harmonic transition-state theory on RPBE//rev-vdW-DF2 run on reaction Ti(CH3CH(CH3)O)4* → Ti(CH3CH(CH3)O)3(CH3C(CH3)O)* + H* on Al-terminated Al3Ti(110) finished: log10 k_f(200 °C) in s⁻¹ = -3.9, log10 k_f(300 °C) in s⁻¹ = -0.9, log10 k_f(400 °C) in s⁻¹ = 1.3, log10 of the reactive sticking coefficient at 300 °C = -21.9
harmonic transition-state theory on RPBE//rev-vdW-DF2 run on reaction Ir(acac)(CO)2* → Ir(CO)2* + acac* on Si-terminated IrSi(011) (axes b < a < c), acac: acetylacetonate finished: log10 k_f(200 °C) in s⁻¹ = 13.0, log10 k_f(300 °C) in s⁻¹ = 13.1, log10 k_f(400 °C) in s⁻¹ = 13.1, log₁₀(k_−1/s⁻¹), reverse step, per site with θ = 1 for each reacting adsorbate, T = 300 °C = 4.3, log10 of the reactive sticking coefficient at 300 °C = -0.4
harmonic transition-state theory on rev-vdW-DF2 run on SiClI₂* → SiI₂* + Cl* on the Si-terminated NiSi₂(111) surface (remark: this method missed its lab check on barriers; a reactant or product has no intact minimum) finished: log10 k_f(200 °C) in s⁻¹ = 5.4, log10 k_f(300 °C) in s⁻¹ = 6.8, log10 k_f(400 °C) in s⁻¹ = 7.7
harmonic transition-state theory on rev-vdW-DF2 run on CH₂C(CH)CH₂* → CH₂C(C)CH₂* + H* on Ru(101̄1) (remark: this method missed its lab check on barriers) finished: log10 k_f(200 °C) in s⁻¹ = 11.3, log10 k_f(300 °C) in s⁻¹ = 11.6, log10 k_f(400 °C) in s⁻¹ = 11.8, log₁₀(k_−1/s⁻¹), reverse step, per site with θ = 1 for each reacting adsorbate, T = 300 °C = 5.9
harmonic transition-state theory on RPBE//rev-vdW-DF2 run on the reaction AlH2* → AlH* + H* on Al-terminated RuAl(100) finished: log10 k_f(200 °C) in s⁻¹ = 4.0, log10 k_f(300 °C) in s⁻¹ = 5.6, log10 k_f(400 °C) in s⁻¹ = 6.7, log₁₀(k_−1/s⁻¹), reverse step, per site with θ = 1 for each reacting adsorbate, T = 300 °C = 8.7
harmonic transition-state theory on rev-vdW-DF2 run on surface reaction cyclo[CCHCH(O)CHCHCH](ads) → cyclo[CCCH(O)CHCHCH](ads) + H(ads) on Mo(321) (remark: this method missed its lab check on barriers) finished: log10 k_f(200 °C) in s⁻¹ = 12.5, log10 k_f(300 °C) in s⁻¹ = 12.7, log10 k_f(400 °C) in s⁻¹ = 12.8, log₁₀(k_−1/s⁻¹), reverse step, per site with θ = 1 for each reacting adsorbate, T = 300 °C = 3.6
harmonic transition-state theory on r2SCAN+rVV10//rev-vdW-DF2 run on the reaction CHCHCH* → CHCHC* + H* on Ni-terminated δ-Ni2Si(100) (axes b < a < c) (remark: the same calculation in rev-vdW-DF2 missed its lab check on barriers) finished: log10 k_f(200 °C) in s⁻¹ = 7.8, log10 k_f(300 °C) in s⁻¹ = 8.8, log10 k_f(400 °C) in s⁻¹ = 9.4, log₁₀(k_−1/s⁻¹), reverse step, per site with θ = 1 for each reacting adsorbate, T = 300 °C = 9.2
harmonic transition-state theory on optB88-vdW//rev-vdW-DF2 run on the reaction CF3CHO* → CF3CO* + H* on Ir(211) (remark: the same calculation in rev-vdW-DF2 missed its lab check on barriers) finished: log10 k_f(200 °C) in s⁻¹ = 10.6, log10 k_f(300 °C) in s⁻¹ = 11.0, log10 k_f(400 °C) in s⁻¹ = 11.4, log₁₀(k_−1/s⁻¹), reverse step, per site with θ = 1 for each reacting adsorbate, T = 300 °C = 5.6, log10 of the reactive sticking coefficient at 300 °C = 0.0
harmonic transition-state theory on r2SCAN+rVV10//rev-vdW-DF2 run on dissociation of adsorbed CO into C* and O* on W(110) (remark: the same calculation in rev-vdW-DF2 missed its lab check on barriers) finished: log10 k_f(200 °C) in s⁻¹ = 5.4, log10 k_f(300 °C) in s⁻¹ = 6.7, log10 k_f(400 °C) in s⁻¹ = 7.5, log₁₀(k_−1/s⁻¹), reverse step, per site with θ = 1 for each reacting adsorbate, T = 300 °C = -10.8, log10 of the reactive sticking coefficient at 300 °C = 0.0
harmonic transition-state theory on r2SCAN+rVV10//rev-vdW-DF2 run on CHCHCHCHCHCH* → CHCHCHCHCHC* + H* on Rh(111) (remark: the same calculation in rev-vdW-DF2 missed its lab check on barriers; the slab's lower magnetic state isn't used) finished: log10 k_f(200 °C) in s⁻¹ = 11.0, log10 k_f(300 °C) in s⁻¹ = 11.4, log10 k_f(400 °C) in s⁻¹ = 11.7, log₁₀(k_−1/s⁻¹), reverse step, per site with θ = 1 for each reacting adsorbate, T = 300 °C = 7.6
harmonic transition-state theory on rev-vdW-DF2 run on Mo–H bond cleavage in adsorbed MoH, leaving Mo* and H*, on tetragonal MoSi₂(112) with Si termination (remark: this method missed its lab check on barriers; the barrier may be too low, as DFT didn't follow the whole path) finished: log10 k_f(200 °C) in s⁻¹ = 6.2, log10 k_f(300 °C) in s⁻¹ = 7.5, log10 k_f(400 °C) in s⁻¹ = 8.3, log₁₀(k_−1/s⁻¹), reverse step, per site with θ = 1 for each reacting adsorbate, T = 300 °C = 6.7
harmonic transition-state theory on r2SCAN+rVV10//rev-vdW-DF2 run on the reaction AlF* → Al* + F* on Al/Co-terminated CoAl(110) (remark: the same calculation in rev-vdW-DF2 missed its lab check on barriers; the slab's lower magnetic state isn't used) finished: log10 k_f(200 °C) in s⁻¹ = -3.9, log10 k_f(300 °C) in s⁻¹ = -1.1, log10 k_f(400 °C) in s⁻¹ = 0.9, log₁₀(k_−1/s⁻¹), reverse step, per site with θ = 1 for each reacting adsorbate, T = 300 °C = 11.3, log10 of the reactive sticking coefficient at 300 °C = 0.0